r2SCAN gives RbScZnBrCl5 [P1] a volume of 30.1 Å³/atom.
LDA gives SeP2O6F2 [P-3] a volume of 12.1 Å³/atom.
r2SCAN gives Hg2MgSTe2 [Cm] a volume of 31.3 Å³/atom.
GFN1-xTB (tight binding) gives NbMoS4 [Pm] a volume of 16.5 Å³/atom.
r²SCAN+D3(BJ)+SOC gives K2TlTaSe4 [I-42m] ((001) in-plane biaxial strain of -1.2%) a volume of 30.3 Å³/atom.
PBEsol0 predicts that Cs2MoOF5 [I4mm] has a volume of 20.8 Å³/atom.
PBEsol predicts that ordered Sn0.125Si0.875 [I-42m] (1 GPa) has a volume of 21.3 Å³/atom.
r2SCAN gives TiRh2Ni [P4/mmm] a volume of 13.1 Å³/atom.